Computed values

Calculations on AgPd₂Te₄ in Fd3̄m with r²SCAN+rVV10 yield a 4d orbital population per Ag atom (occupied states) of 9.8, an E_F-referenced center of mass of the occupied Ag 4d partial DOS of -4.80 eV, a 4d orbital population per Pd atom (occupied states) of 9.1, an E_F-referenced center of mass of the occupied Pd 4d partial DOS of -3.92 eV, a 5s orbital population per Te atom (occupied states) of 1.8 and an E_F-referenced center of mass of the occupied Te 5s partial DOS of -11.80 eV.

With DFT (r2SCAN), we obtain for Ca₂AuGa₃Al₄ in P4̄m2 an average Bader volume per Ca atom of 14.6 Å3, an average Bader volume per Au atom of 31.4 Å3, an average Bader volume per Ga atom of 29.7 Å3 and an average Bader volume per Al atom of 12.2 Å3.

With r²SCAN + spin-orbit coupling, we obtain for P2-NaCoO2 in P63/mmc a VB spin splitting of 0.00 meV, a valence-band spin-splitting coefficient α of 0.00 eV Å, a spin-orbit-induced spin splitting in the conduction band of 0.00 meV and a spin-splitting coefficient α for conduction electrons of 0.00 eV Å.

Calculations on La₃Zn₈ in Immm with DFT (r2SCAN) yield an average Bader charge of La of 1.44 e and an average Bader charge of Zn of -0.54 e.